[r2SCAN+rVV10] bare Si(100), with buckled dimers (p(2×2)), surface Si atom (bonded to 3 Si, and to Al of the adsorbate; 0.1 Å below the adsorbate-free surface's top heavy atom; one of 2 alike) beside reacted AlHMe2 (split into CH4Al (on Si) and CH3 (on Si)), coverage 0.85 per nm² (remark: other products may be lower): shortest Si–Si bond length = 2.36 Å, longest Si–Si bond length = 2.42 Å, silicon–aluminum bond distance to the adsorbate = 2.61 Å